Simulation summary

Formula & Symmetry & Case & Functional & Calculated ε(lowest unoccupied) − ε(highest occupied) [eV] \\
\hline
SnPt2SSe5 & P3m1 & P substituting for S, 1 in 4 & HSE06+D3(BJ) & 0.000 \\